Computed values

SnGeSi8 (R3m), +1.5% biaxial strain in the (0001) plane, other dimensions held | DFT (PBE) | calculated smallest direct gap: 0.239 eV
beta-NaS | GW (G₀W₀@PBE) | calculated smallest direct gap: 2.957 eV
MoAl2 (Fm-3m) | DFT (r2SCAN) | density of states within about 0.2 eV of the Fermi level: 0.537 states/eV per atom | mean Fermi velocity: 5.685 10⁵ m/s | spin polarisation near the Fermi level: -23.78 % | largest spin moment on one atom: 1.673 μB
Sr₂HfTaO₆ (strontium hafnium tantalum oxide) (C2/m) | vdW-DF-C09 | calculated band gap: 0.00 eV
Ti₃GeO₈ (P4/mmm) | DFT (PBE) | volume: 9.4 Å³/atom
ordered Ga₀.₅Al₀.₅Sb (P4̄m2), uniaxially strained by +2% along [110] | DFT (PBE) | mean transverse strain: -0.593 %
rhombohedral BiAlO₃, biaxially strained by -2.25% in the (0001) plane | DFT (LDA) | hole mass (harmonic mean over directions): 1.980 m_e
K6Si2O7 (P21/c), +2.4% uniaxial strain along [010], other dimensions held | DFT (PBEsol) | mean electron effective mass: 0.47 m_e
MgZnSiO₄ (Imma) | DFT (PBEsol) | volume: 9.9 Å³/atom
intermetallic Mo₄HgPb (C2/m) | DFT (r2SCAN) | density of states at the Fermi level: 0.618 states/eV per atom
Ga₄NPAs₂ (R3m) | DFT (r2SCAN) | volume: 19.2 Å³/atom
TaWMoP₃ (tantalum tungsten molybdenum phosphide) (R3) | SevenNet-0 (machine-learned potential) | formation energy: -0.67 eV/atom
Lu₂Sc₂Si₃ (lutetium scandium silicide) (P6̄m2) | PET-OMAD-S (machine-learned potential) (remark: without LO-TO splitting) | highest zone-center phonon frequency: 362 cm-1
ScTlS2 (P63/mmc) | PW91 (remark: doubtful) | mean electron effective mass: 1.42 m_e
Pt₃PdGe₂Si₂ (Pm), under 8 GPa | DFT (PBEsol) | density of states within about 0.2 eV of the Fermi level: 0.247 states/eV per atom
Y3Sc4N7 (Cm) | PET-OMAD-S (machine-learned potential) | lowest optical phonon at the zone centre (negative if imaginary): 145.7 cm⁻¹